First-principles data

otherwise H-covered Si(001)-2×1 at ε∥ = −3.0%, reaction Cl* + H* → HCl(g) (recombinative desorption) with one atom from each of two neighbouring top atoms that aren't dimerised (SiH-Cl and SiH-H), 2.22 nm² surface cell by transition-state theory on r2SCAN+rVV10 (remark: this method missed its lab check on barriers; a lower path may exist) → log10 of the rate constant of crossing the barrier in s⁻¹ (400 °C) -1.8, log10 of the rate constant of crossing the barrier in s⁻¹ (600 °C) 1.6, log10 of the rate constant of crossing the barrier in s⁻¹ (800 °C) 3.7, log10 of the rate constant of crossing the barrier in s⁻¹ (1000 °C) 5.2
monoclinic (P21/c) Hf$_{0.5}$Zr$_{0.5}$O$_{2}$ with Al on 6.25% and Ga on 6.25% of cation sites and compensating vacancies on 3.12% of O sites, σ = 0, single SQS configuration, Hf$_{14}$Zr$_{14}$Al$_{2}$Ga$_{2}$O$_{62}$ by r2SCAN meta-GGA (remark: not checked against measurements) → shortest edge of the pseudocubic cell 5.104 Å, middle edge of the pseudocubic cell 5.148 Å, longest edge of the pseudocubic cell 5.299 Å
amorphous InGaZnO$_{4}$, Ga atom (bonded to 5 O; 3.12 Å from the defect) at interstitial H (charge -1; as a hydroxyl; nearest metals In at 2.6 Å, Zn at 2.6 Å, Ga at 2.7 Å, In at 2.7 Å and In at 2.7 Å) by r2SCAN meta-GGA (remark: not checked against measurements; a learned potential made the glass; metals trap two of the electrons, and in HSE06 such forms are almost never as stable as charge +1; without the cell's charged background, about 0.2 eV higher per unit of positive charge; with the core hole its sign may differ) → initial-state Ga 1s binding-energy shift (relative to its element's mean in the defect-free film) -0.36 eV, initial-state Ga 1s binding-energy shift (relative to the same atom without the defect) 0.17 eV
amorphous In-Ga-O with In:Ga = 1:5, Ga atom (with a share of the trapped electrons; neighbours O at 1.89, 1.91 and 2.02 Å; nearest metal Ga at 2.43 Å; 3.52 Å from the defect) at interstitial H (charge -1; as a hydroxyl; nearest metals Ga at 2.5 Å, In at 2.6 Å, Ga at 2.7 Å, Ga at 3.0 Å and Ga at 3.1 Å) by r2SCAN meta-GGA (remark: a learned potential made the glass; metals trap two of the electrons, and in HSE06 such forms are almost never as stable as charge +1) → gain of s electrons in the atom's sphere (relative to the same atom without the defect) 0.15
gaseous Zr(OiPr)4⁻, doublet, anion of: tetraisopropoxozirconium by ωB97X-D3(BJ) (remark: the ion is at best metastable) → Hirshfeld charge on the Zr atom 0.56 e, least positive Hirshfeld charge on one isopropoxo ligand -0.40 e, most positive Hirshfeld charge on one isopropoxo ligand -0.38 e, Hirshfeld spin population on the Zr atom 0.82, lowest Hirshfeld spin population on one isopropoxo ligand 0.04, highest Hirshfeld spin population on one isopropoxo ligand 0.05
diamond (carbon), interstitial O atom (O$_{i}$), charge q = 0, n$_{def}$ = 1×10²⁰ cm⁻³ by r2SCAN + T-matrix and Boltzmann transport (remark: this method missed its lab check; rough, as an atom is too loosely held to be harmonic) → mean phonon-defect scattering rate from the force-constant change alone (4 THz) 0.11 ns⁻¹, mean phonon-defect scattering rate from the force-constant change alone (6 THz) 1.1 ns⁻¹, mean phonon-defect scattering rate from the force-constant change alone (8 THz) 17 ns⁻¹, mean phonon-defect scattering rate from the force-constant change alone (12 THz) 43 ns⁻¹, mean phonon-defect scattering rate from the force-constant change alone (16 THz) 57 ns⁻¹, mean phonon-defect scattering rate from the force-constant change alone (24 THz) 81 ns⁻¹
bare amorphous Al2O3, surface O atom (bonded to 2 Al, and to Si of the adsorbate; 0.1 Å above the adsorbate-free surface's top heavy atom) beside reacted SiH4 (split into SiH3 (on O) and H (on Al)), coverage 0.90 per nm² by HSE06 ΔSCF on r2SCAN+rVV10 geometries (remark: its lab check passed, but had no case like this; one small patch, and a learned potential made the glass; other products may be lower) → core-level O 1s binding energy (from the vacuum level of the adsorbate-free surface, calibrated to one measured line) 537.92 eV, core-level O 1s binding-energy shift (relative to the substrate's own line) 1.09 eV
gas-phase dissociative ionization e⁻ + EtCHO → CH2CH2CHO⁺ (much stretched) + H + 2 e⁻, parent molecule: propanal by ωB97M-V//ωB97X-D3(BJ) (remark: DFT may falsely share the charge between the ion's pieces) → thermochemical threshold energy at 0 K 12.39 eV
amorphous In-Ga-Zn oxide (In:Ga:Zn = 1:3:2), O atom (bonded to 1 In and 2 Ga at 1.88 to 2.17 Å), defect-free, quenched sample 3 by r2SCAN with semicore states (remark: such values missed their lab check; a learned potential made the glass) → quadrupole coupling C_Q of ¹⁷O 3.16 MHz
Si atom adsorbed on Rh(111) at a CO precoverage of 7.9 nm⁻², surface cell area 1.01 nm² by rev-vdW-DF2 → net Bader charge on the adsorbate 0.89 e, work function change on adsorption -0.38 eV, highest harmonic wavenumber of the adsorbate 334 cm-1
the aqueous cleavage of the Si-C bond of Si(OH)3-CH2SiH3 (a cluster model of SiC or SiCO) by HF, 4 further explicit waters, etchant at 1 mol/L, dissociative path by PBE0-D3(BJ)/SMD//B3LYP-D4 (remark: this method missed its lab check) → Gibbs energy of the reactant complex relative to the separated reactants (25 °C) 13.5 kJ/mol, Gibbs energy of the first transition state relative to the separated reactants (Si-C breaks and 2 H transfers, 25 °C) 152.2 kJ/mol, Gibbs energy of the intermediate relative to the separated reactants (with the bond broken and nothing in its place, 25 °C) 113.5 kJ/mol, Gibbs energy of the second transition state relative to the separated reactants (Si-F forms and 2 H transfers, 25 °C) 140.7 kJ/mol, Gibbs energy of the product complex relative to the separated reactants (25 °C) -73.6 kJ/mol
lanthanum nickel carbide (#38), relaxed using the r2SCAN functional, a the shortest axis and c the longest by LAK → product ρλ of resistivity and mean free path (constant mean free path, along a) 11.7 ×10⁻¹⁶ Ω m², product ρλ of resistivity and mean free path (constant mean free path, along b) 18.7 ×10⁻¹⁶ Ω m², product ρλ of resistivity and mean free path (constant mean free path, along c) 28.9 ×10⁻¹⁶ Ω m², product ρλ of resistivity and mean free path (constant mean free path, from the conductivity's mean over directions) 17.2 ×10⁻¹⁶ Ω m²
gaseous CHCl2Br, name: bromodichloromethane by binary-encounter-Bethe (BEB) theory on Hartree-Fock orbitals with an ωB97M-V threshold (remark: not checked against measurements) → total electron-impact ionization cross section at 100 eV 11.4 Å², total electron-impact ionization cross section at 200 eV 8.82 Å², total electron-impact ionization cross section at 500 eV 5.05 Å², total electron-impact ionization cross section at 1000 eV 3.03 Å²
monoclinic Hf$_{0.5}$Zr$_{0.5}$O$_{2}$ (P21/c) with uncompensated O vacancies on 3.12% of O sites, coherent with the (111) plane of the polar phase at +2% biaxial strain, in its own most stable orientation, one SQS supercell (Hf$_{16}$Zr$_{16}$O$_{62}$) by r2SCAN meta-GGA (remark: not checked against measurements) → shortest edge of the pseudocubic cell 4.962 Å, middle edge of the pseudocubic cell 5.120 Å, longest edge of the pseudocubic cell 5.329 Å
bare Mo(110), Cl atom (bonded to Si) of intact adsorbed Si(nPr)Cl3, coverage 0.89 per nm² by r2SCAN on r2SCAN+rVV10 geometries (remark: at best metastable, as a reacted form is lower; the hole is probably overscreened in this small cell; a charge-transfer final state, so the main line may lie higher) → Bader charge of Cl (with the core hole, counting its charge) -0.10 e, adsorbate's gain of Bader electrons with the core hole (which overstates the charge transfer) 0.67
silicon nitride wet-etch step in which water, aided by H$_{3}$PO$_{4}$, cleaves the Si-N bond of the model cluster Si(NH$_{2}$)$_{2}$(OH)-N(SiH$_{3}$)$_{2}$ in aqueous solution, 3 additional explicit water molecules, 1 M etchant, associative mechanism by ωB97M-V/SMD//B3LYP-D4 (remark: this method missed its lab check; the change with temperature is unreliable; probably overstates the barrier, as another protonated group would leave first; ωB97M-V's Si-N barriers are far below those from measured etch rates) → Gibbs energy barrier at 80 °C (largest rise from the reactants or any minimum reached first) 58.9 kJ/mol, log10 of the Eyring rate per bond in s⁻¹ (80 °C, 1 mol/L of etchant) 4.2, Gibbs energy barrier at 160 °C (largest rise from the reactants or any minimum reached first) 59.7 kJ/mol, log10 of the Eyring rate per bond in s⁻¹ (160 °C, 1 mol/L of etchant) 5.8
copper (#225), random distribution of Al on the Cu sublattice, c = 12.0/100 per lattice site by r2SCAN on PBEsol geometries → rough share of the projected density of states at the Fermi level (on Cu) 95 %, rough share of the projected density of states at the Fermi level (on Al) 5 %
phosphosilicate glass (PSG) with P:Si = 1:8 (Si$_{32}$P$_{4}$O$_{74}$ model), reaction P-O + H2O → P-OH + H-O of one molecule with one P-O bond, at one 1.56 Å bond picked for a low transition state, with the attacked P bonded to 4 O, and the leaving O to 1 P and 1 Si at an angle of 153° to the bond, at the transition state by r2SCAN+rVV10 (remark: the glass is a bond-switching model; other bonds change too; the highest of 2 saddles; the H passes by way of another atom; a higher saddle may lie on the way) → Bader charge of the attacked P 3.77 e, Bader charge of the leaving O -1.54 e, Bader charge of the molecule's O -1.44 e, Bader charge of the transferred H 0.67 e
CH$_{3}$CH$_{2}$CH$_{2}$CH$_{3}$ adsorbed on the Al/Sc-terminated Al$_{3}$Sc(111) surface by optB88-vdW//rev-vdW-DF2 (remark: the same calculation in rev-vdW-DF2 missed its lab check on binding energies) → harmonic free energy of adsorption at 10 Pa (200 °C) 0.64 eV, harmonic free energy of adsorption at 10 Pa (300 °C) 0.87 eV, harmonic free energy of adsorption at 10 Pa (400 °C) 1.09 eV
rutile magnesium fluoride (#136), substitutional S on the F site (S$_{F}$) by r2SCAN meta-GGA → unpaired electrons (charge +4) 1, unpaired electrons (charge +3) 0.0, unpaired electrons (charge +2) 1, unpaired electrons (charge +1) 0.0, unpaired electrons (charge 0) 1, unpaired electrons (charge -1) 0.0
COOH on N-terminated ε-TaN(10-11) by rev-vdW-DF2 → shortest bond from adsorbate O to surface Ta 2.11 Å, shortest bond from adsorbate C to surface Ta 2.22 Å, longest O-C bond length within the adsorbate 1.37 Å, O-H bond length within the adsorbate 0.99 Å
amorphous Si$_{3}$N$_{4}$ with surface densities of 4.3 NH$_{2}$ and 4.3 NH per nm², reaction BuCCH → C6H9* + H* (by C-H scission, opening one of the surface's Si-N bonds; BuCCH = 1-hexyne), 1.16 nm² supercell by HSE06-D3(BJ)//r2SCAN+rVV10 (remark: r2SCAN+rVV10 missed its lab check on barriers; its edge-sharing tetrahedra may be unusually reactive; one patch of a glass that a learned potential made; the slab has a lower form) → activation barrier (from the adsorbed state) 1.54 eV, transition-state energy (relative to the separated reactants) 0.67 eV
the reaction SiH2Cl2* → SiH2Cl* + Cl* on Si-terminated ZrSi2(021) (axes c < a < b) by optB88-vdW//rev-vdW-DF2 (remark: not checked against measurements) → reaction energy (each species adsorbed separately) -1.47 eV
2H-molybdenum disulfide, interstitial As atom (As$_{i}$) by r2SCAN+rVV10 with HSE06 band edges (remark: a lower state may be missing) → transition level above valence band (+2/+1) 0.46 eV, transition level below conduction band (+2/+1) 1.02 eV, transition level above valence band (+1/-1) 0.72 eV, transition level below conduction band (+1/-1) 0.76 eV